Calculations on an isolated Cu⁰–Sb⁰ atom pair (lowest electronic state found, spin-unrestricted) with scalar-relativistic r²SCAN yield a mean-square total spin ⟨S²⟩ at a distance of 0.3 Å of 2.02, a mean-square total spin ⟨S²⟩ at a distance of 0.35 Å of 1.00, a mean-square total spin ⟨S²⟩ at a distance of 0.4 Å of 2.00, a mean-square total spin ⟨S²⟩ at a distance of 0.45 Å of 0.00, a mean-square total spin ⟨S²⟩ at a distance of 0.5 Å of 0.00 and a mean-square total spin ⟨S²⟩ at a distance of 0.6 Å of 0.00.

Calculations on an isolated pair of neutral Ge and Se atoms (lowest electronic state found, spin-unrestricted) with scalar-relativistic r²SCAN yield a mean-square total spin ⟨S²⟩ at a distance of 0.6 Å of 2.04, a mean-square total spin ⟨S²⟩ at a distance of 0.7 Å of 0.00, a mean-square total spin ⟨S²⟩ at a distance of 0.8 Å of 0.00, a mean-square total spin ⟨S²⟩ at a distance of 0.9 Å of 0.00, a mean-square total spin ⟨S²⟩ at a distance of 1 Å of 0.00 and a mean-square total spin ⟨S²⟩ at a distance of 1.1 Å of 0.00.

Calculations on an isolated W⁰–Hg⁰ atom pair (lowest electronic state found, spin-unrestricted) with scalar-relativistic r²SCAN yield a mean-square total spin ⟨S²⟩ at a distance of 2.8 Å of 12.02.

With scalar-relativistic r²SCAN, we obtain for an isolated Mg⁰–S⁰ atom pair (lowest electronic state found, spin-unrestricted) a mean-square total spin ⟨S²⟩ at a distance of 0.9 Å of 0.00, a mean-square total spin ⟨S²⟩ at a distance of 1 Å of 0.00, a mean-square total spin ⟨S²⟩ at a distance of 1.1 Å of 0.00, a mean-square total spin ⟨S²⟩ at a distance of 1.2 Å of 0.00, a mean-square total spin ⟨S²⟩ at a distance of 1.3 Å of 0.00 and a mean-square total spin ⟨S²⟩ at a distance of 1.4 Å of 0.00.